Crystal, Space group, Case, Theory, Result
Cd2OS, Cm, -, r2SCAN, energy of formation -1.0 eV/atom
Sr4Sc4In3Ga, I4mm, -1% uniaxial strain along [110], PBEsol, "density of states within about 0.4 eV of the Fermi level 0.789 states/eV per atom; energy relative to the unstrained cell 0.553 meV/atom; uniaxial stress, positive in tension -0.392 GPa"